[r²SCAN] SiC [P63mc], S on C's site at the single Shockley stacking fault (4,2) on (0001), 6H polytype, Zhdanov numbers counted towards the Si face, charge 0 (remark: not checked against measurements; the charge may not stay on the guest; a lower structure may be missing): segregation energy at the site closest to the fault plane (negative = bound) = -0.108 eV, segregation energy at the lowest-energy site near the fault (negative = bound) = -0.433 eV
[ωB97M-V/SMD//B3LYP-D4] Si–H bond cleavage by aqueous HF in Si(OSiH3)3-H (a cluster model of the native oxide on Si), associative attack at 1 molar etchant, with 3 more water molecules included explicitly (remark: this method missed its lab check): gas-phase electronic component of the free-energy barrier at 25 °C = 48.0 kJ mol⁻¹, contribution of implicit solvation to the free energy of activation at 25 °C = -21.4 kJ mol⁻¹, zero-point energy contribution to the Gibbs free energy of activation at 25 °C = -1.1 kJ mol⁻¹, thermal enthalpy contribution to ΔG‡ at 25 °C = -1.7 kJ mol⁻¹, contribution of the entropy of activation to ΔG‡ at 25 °C (−TΔS‡) = 59.6 kJ mol⁻¹
[HSE06 ΔSCF on r2SCAN geometries] a-InGaZnO4 (low density, 5.53 g/cc), O atom (of a hydroxyl; neighbours In at 2.19 Å (which has 5 O), In at 2.30 Å (6 O); H at 0.970 Å; 0.97 Å from the defect) at interstitial H (charge -1; as a hydroxyl; nearest metals In at 2.5 Å, In at 2.7 Å, Ga at 2.9 Å, In at 3.0 Å and Ga at 3.0 Å) (remark: a learned potential made the glass; it may ionize in a larger cell; metals trap two of the electrons, and in HSE06 such forms are almost never as stable as charge +1; without the cell's charged background, about 0.2 eV higher per unit of positive charge): ΔBE(O 1s) relative to the O mean in the defect-free film = 0.49 eV
[transition-state theory on optB88-vdW//r2SCAN+rVV10] clean ruthenium (0001) surface, HfCl4 adsorbed on a full inhibitor layer of butylphosphonic acid (bound by BuPO3H2 → PC4H10O3* + ½ H2; 5.7 per nm²), less one molecule per cell,, supercell area of 1.57 nm² (remark: not checked against measurements; the reference layer relaxed to a lower form; with estimated vibrations): common logarithm of k_des in s⁻¹ for the molecularly adsorbed species leaving intact at 150 °C = 12.1, common logarithm of k_des in s⁻¹ for the molecularly adsorbed species leaving intact at 250 °C = 13.0
[r2SCAN+rVV10//rev-vdW-DF2] decomposition of surface-bound cyclo[CH(SiH3)CHCHCHCH] to surface cyclopentadienyl and surface SiH3 on CoSi2(111) terminated by Si (remark: the same calculation in rev-vdW-DF2 missed its lab check): transition-state energy relative to the adsorbed reactant = 1.18 eV, ETS relative to the gas-phase reactant = 0.22 eV
[r²SCAN] In-Al-Zn-O in the amorphous phase, cation composition In:Al:Zn = 1:1:1 (remark: a learned potential made the glass; not checked against measurements): mean In Bader charge = 1.94 e, mean Al Bader charge = 2.57 e, mean Zn Bader charge = 1.31 e, mean O Bader charge = -1.46 e
[HSE06 on r2SCAN geometries] amorphous Ga-Zn mixed oxide with a molar Ga-to-Zn ratio of 5:1, O atom (neighbours Ga at 1.90 Å (which has 3 O), Ga at 1.91 Å (5 O), Ga at 1.97 Å (5 O); 3.41 Å from the defect) at an O vacancy (charge +1; the missing O was bonded to 3 Ga; nearest metals Ga at 1.9 Å, Ga at 2.1 Å, Ga at 2.4 Å, Ga at 2.4 Å and Ga at 3.2 Å) (remark: not checked against measurements; a learned potential made the glass; this form is never the stable one in HSE06): A_iso(¹⁷O) = -63.1 MHz, principal ¹⁷O HFCC (smallest in magnitude) = -50.6 MHz, oxygen-17 principal hyperfine parameter A of intermediate magnitude = -50.8 MHz, oxygen-17 principal hyperfine parameter A of largest magnitude = -87.9 MHz
[r²SCAN] Ru_Ta in a-Ta36Si14N50, site average (remark: a learned potential made the glass): net atomic charge of Ru from Bader analysis = 0.52 e, Bader atomic volume of Ru = 13.7 Å^3, magnetic moment of Ru = 0.0 μ_B, minimum interatomic distance to Ru = 2.09 Å
[PBEsol] hydroxylated α-Al2O3(0001) with a bridging OH density of 15.3 nm⁻², band of the scissor of SiH2 bonded to Cl and O (mixed with the wag of SiH2 bonded to Cl and O; one mode per cell) at the reacting site after the step O-H* + SiH2Cl2 → O-SiH2Cl* + HCl, simulation cell of 1.4 nm² (remark: not checked against measurements; the product may have lower forms): IIR per cell (E ⊥ surface) = 80 km/mol
[r2SCAN+rVV10] PH3 on the pristine bixbyite In2O3 (111) surface, undissociated, 0.56 molecules/nm² (remark: not checked against measurements; electrons probably enter the slab's conduction band, so it's sensitive to the cell and method; a lower structure may have been missed; a bond of the surface opens): adsorption energy E_ads (negative = exothermic) = -0.90 eV
[r2SCAN+rVV10] unfunctionalized (10-10) face of ZnO in the wurtzite structure, surface Zn atom (bonded to 2 O, and to 2 Cl of the adsorbate; 1.4 Å above the adsorbate-free surface's top heavy atom) beside the adsorbed product of the step HfCl3* → HfCl2* + Cl* (earlier: HfCl4 dissociates at its bond to Cl), θ = 0.75 nm⁻² (remark: the product may have lower forms): d(Zn–O) = 2.04 Å, shortest Zn–Cl bond length to the adsorbate = 2.25 Å, d_max(Zn–Cl) to the adsorbate = 2.27 Å
[r2SCAN+rVV10//rev-vdW-DF2] surface reaction CHCHCHCCCH(ad) → CHCHCHCC(ad) + CH(ad) on Si-terminated MoSi2(10-11) (hexagonal phase) (remark: the same calculation in rev-vdW-DF2 missed its lab check): transition-state energy relative to the adsorbed reactant = 1.52 eV
[r²SCAN] ZnO:Mg (layered hexagonal, planarity enforced, 25% of all cation sites, alternate (0001) planes doped), unstrained Zn36Mg12O48 supercell (remark: not checked against measurements): lattice parameter a = 3.446 Å, lattice parameter c = 4.364 Å
[DD-PBE0] hydrogen interstitial defect in amorphous In-Ga-Zn oxide of metal composition In:Ga:Zn = 5:1:6, 162-atom model no. 7, EF = E_CBM, chemical potential from ½H2 (remark: a learned potential made the glass; not checked against measurements; includes a lasting rearrangement of the glass): formation energy of a hydroxyl with two nearby trapped electrons at the most stable site in charge state -1 = -0.48 eV
[B2GP-PLYP-D3(BJ)//ωB97X-D3(BJ)] dissociative electron ionisation of an isolated OsOCl3 molecule giving neutral OsOCl2, Cl⁺ and 2 outgoing electrons (remark: not checked against measurements): 0 K thermochemical limit for the reaction = 15.42 eV
[transition-state theory on HSE06-D3(BJ)//r2SCAN+rVV10] Cu2O(100) slab with 5.6 bridge-bonded OH per nm² (native Cu oxide model), reaction Ru(tmm)(CO)3 → Ru(tmm)(CO)2* + CO (Ru(tmm)(CO)3 = tricarbonyl(trimethylenemethane)ruthenium) at a full inhibitor layer of acetylacetone (enol) (bound by Hacac + OH* → C5H7O2* + H2O; 2.8 per nm²), in-plane cell area 1.43 nm², pressure of the gas 10 Pa (remark: not checked against measurements; a higher saddle may lie on the way; from a constrained structure, not a true saddle; the constraint may raise the top; with estimated vibrations): log10(net TOF / s⁻¹) at 150 °C, without competing reactions = -35.7, log10(net TOF / s⁻¹) at 250 °C, without competing reactions = -29.2, log10(net TOF / s⁻¹) at 350 °C, without competing reactions = -24.7